Simulation summary

Formula, System, Method, Remark, Result
silicon (110) passivated with hydrogen except at the sites involved, "reaction SnH3* + H* → SnH2* + H2(g) (elimination from an adsorbed fragment; the group's H leaves with the other site's H) at two bonded surface atoms (Ge-SnH3 and Ge-H), 1.25 nm² surface cell", rev-vdW-DF2//r2SCAN+rVV10, not checked against measurements; the path's product lies well above the lowest, reverse barrier height measured from the adsorbed product state 0.23 eV
"threefold-coordinated Si atom (two Si neighbors, one O neighbor, one dangling bond) near the substrate interface in Si(001)/SiO2/HfO2 model 2", "0.5 Å into the Si from interface 1, the upper (001) face of Si against SiO2, total charge 0, reaction: Si• + HF → Si-F + H", HISS, "one path at one site in one model; the released atom ends up bonded, not free; an end point may not be fully relaxed; not checked against measurements", "Ea,rev 3.29 eV"
"Si dangling bond back-bonded to three O atoms near the Si(001)/SiO2 interface, model 4", "3.8 Å into the amorphous SiO2 from interface 1, total charge +1, reaction: Si-H + H on an anion → bare Si + H2", r2SCAN, one path at one site in one model; the bonds that change differ from those named; the same calculation in HSE06 missed its lab check, "Ea,rev 0.77 eV"
"hydroxylated monoclinic HfO2(-111), with 2.3 terminal OH and 2.3 bridging OH per nm²", "reaction O-SiH3* + H2O → O-SiH2(OH)* + H2 (co-reactant's ligand exchange; following O-H* + SiH3(NiPr2) → O-SiH3* + HNiPr2; the grafted Si is bonded to two O of the surface), 1.31 nm² surface cell", rev-vdW-DF2//r2SCAN+rVV10, r2SCAN+rVV10 missed its lab check on barriers; a higher saddle may lie on the way; a state may be no true minimum; the barrier may be largely the molecule's release from another site, reverse barrier height measured from the adsorbed product state 1.57 eV
clean (110) facet of GaAs, "etch step *GaF + F2(g) → *GaF-F + F (on 1 As), where F is shared with Ga (F2 splitting its F-F bond; once the site has reacted with 1 F2), 1.35 nm² supercell", RPBE//r2SCAN+rVV10, not checked against measurements; a barrierless path may exist; a higher saddle may lie on the way; a lower path may exist; the molecule first splits at other atoms; the saddle covers only a later part of the step; the saddle covers only part of the step, "Ea,rev -0.01 eV"
amorphous SiO2 surface with 4.1 OH nm⁻², "etch step (*O)SiF3 + HF(g) + NH3(g) → *OH + NH3(g) + SiF4(g) (HF breaking the last Si-O back bond, with NH3 as the proton's relay; once the site has reacted with 1 HF), bonded neighbors of one Si in the initial state: F (1.56 Å), F (1.57 Å), F (1.57 Å), O (1.59 Å), lateral cell area 1.45 nm²", ωB97M-V//r2SCAN+rVV10, "r2SCAN+rVV10 missed its lab check on barriers; a barrierless path may exist; a higher saddle may lie on the way; one patch of a glass that a learned potential made; one site of one small amorphous model; the product is barely a minimum; the saddle covers only a later part of the step; the saddle covers only part of the step; the surface is metastable, as it has a lower form", "activation energy of the reverse reaction, measured from the adsorbed products 0.04 eV"